Calculated properties

Crystal; Space group; Functional; Result
zirconium nickel boride (Zr3Ni20B6); Fm-3m; r²SCAN; "average on-site force constant of Zr 194 N/m; average on-site force constant of Ni 172 N/m; average on-site force constant of B 150 N/m"
lithium uranium oxide (LiU3O8); Amm2; r²SCAN+U; "average on-site force constant of Li 60 N/m; average on-site force constant of U 415 N/m; average on-site force constant of O 147 N/m"
bismuth indium gallium sulfide (BiInGa2S6); C2/c; r²SCAN; "average on-site force constant of Bi 109 N/m; average on-site force constant of In 107 N/m; average on-site force constant of Ga 166 N/m; average on-site force constant of S 122 N/m"
bismuth indium oxide (Bi3InO6); R-3; r²SCAN; "average on-site force constant of Bi 202 N/m; average on-site force constant of In 250 N/m; average on-site force constant of O 129 N/m"
lanthanum nickel silicide (LaNi2Si); R-3m; r²SCAN; "average on-site force constant of La 72 N/m; average on-site force constant of Ni 126 N/m; average on-site force constant of Si 149 N/m"
scandium fluoride (ScF3); P6/mmm; r²SCAN; "average on-site force constant of Sc 319 N/m; average on-site force constant of F 115 N/m"
zinc beryllium selenide (ZnBe2Se3); Cc; r²SCAN; "average on-site force constant of Zn 113 N/m; average on-site force constant of Be 116 N/m; average on-site force constant of Se 161 N/m"
σ-Ta2Al; -; r²SCAN; "average on-site force constant of Ta 204 N/m; average on-site force constant of Al 157 N/m"
Rb2Ge2S5; C2/c; r²SCAN+rVV10; "average on-site force constant of Rb 28 N/m; average on-site force constant of Ge 274 N/m; average on-site force constant of S 135 N/m"
beta-ZnP2O6; -; r²SCAN; "average on-site force constant of Zn 189 N/m; average on-site force constant of P 1047 N/m; average on-site force constant of O 404 N/m"
strontium gallium oxide (Sr3Ga2O6); I4/mmm; r²SCAN; "average on-site force constant of Sr 128 N/m; average on-site force constant of Ga 297 N/m; average on-site force constant of O 159 N/m"
potassium lutetium sulfide (KLuS2); R-3m; r²SCAN; "average on-site force constant of K 41 N/m; average on-site force constant of Lu 136 N/m; average on-site force constant of S 104 N/m"
magnesium nickel fluoride (Mg2NiF6); P4_2/mnm; r²SCAN+U; "average on-site force constant of Mg 197 N/m; average on-site force constant of Ni 241 N/m; average on-site force constant of F 130 N/m"
β-Li2SO4; P2_1/c; r²SCAN; "average on-site force constant of Li 73 N/m; average on-site force constant of S 1285 N/m; average on-site force constant of O 375 N/m"
Ag2BeGeO4; I-4; r²SCAN; "average on-site force constant of Ag 56 N/m; average on-site force constant of Be 218 N/m; average on-site force constant of Ge 556 N/m; average on-site force constant of O 249 N/m"
α-NaVO3; -; r²SCAN; "average on-site force constant of Na 51 N/m; average on-site force constant of V 796 N/m; average on-site force constant of O 261 N/m"